Calculated properties

Compound & Space group & System & Theory & Remark & Result \\
\hline
InTaOBr4 & C2 & sheet, 1 layer & r²SCAN+rVV10 & - & E$_{vac}$ − E$_{VBM}$ 6.36 eV \\
rhombohedral Ge$_3$Si$_{10}$Sn & #160 & Si-site C (site 7 of 10), 1 of 30 replaced & GFN1-xTB (tight binding) & - & electronic DOS in a window of about ±0.4 eV centered on the Fermi energy 0.123 states/eV per atom \\
orthorhombic CrV$_5$ & #65 & (100) face, 10.4 Å thin film & DFT-LDA & - & electron work function 4.97 eV \\
tetragonal Ag$_8$Al$_8$CaSr$_3$ & #107 & - & r2SCAN meta-GGA & - & ρ 5.296 g/cm³; mean nearest-neighbour distance 2.779 Å; average distance from Sr to its 16 nearest neighbors 3.480 Å; average distance from Ca to its 16 nearest neighbors 3.437 Å \\
orthorhombic Ga$_6$NP$_5$ & #21 & neutral P vacancy defect (site 2 of 3), 24-site supercell & r2SCAN meta-GGA & - & mean outward NN displacement Δr around the defect -0.194 Å; displacement d$_{max}$ of the most displaced host atom 0.503 Å \\
monoclinic AgAu$_3$Sr$_2$ & #8 & (010) face, 4.7 Å thin film & MACE-MPA-0 (machine-learned potential) & - & specific surface energy 0.65 J/m² \\
θ-CuGa2 & P4/mmm & (001) surface, 17.3 Å film & DFT-LDA & - & specific surface energy 1.19 J/m² \\
tetragonal As$_4$Co$_3$CuLa$_2$ & #115 & - & r²SCAN+rVV10 & - & electronic DOS in a window of about ±0.4 eV centered on the Fermi energy 0.397 states/eV per atom; electron spin polarization in an energy window around E$_F$ -5.53 %; maximum spin magnetic moment on a single atom 1.692 μB \\
Na$_2$CoS$_2$ & Ibam & As dopant on a S site (AsS), 1 in 12 & DFT-LDA & doubtful: it includes the strain energy of another functional's geometry & substitution energy 1.38 eV \\
monoclinic GaTe$_5$Y$_6$ & #12 & neutral Y vacancy defect (site 2 of 2), 36-atom cell, chemical potentials of the pure elements & r2SCAN meta-GGA & - & E$_{form}$ 1.60 eV \\
trigonal As$_2$Hg & #164 & Hg-site Al, doped with 16.7% aluminum & TM & doubtful: it relaxed to a cell whose proportions differ from the given one's by over 8% & calculated electronic gap between occupied and empty levels 0.000 eV \\
BaZnO2 & Pna21 & (110) surface, 9.6 Å film & HSE12 & - & calculated lowest direct band-gap energy E$_{dir}$ 2.864 eV \\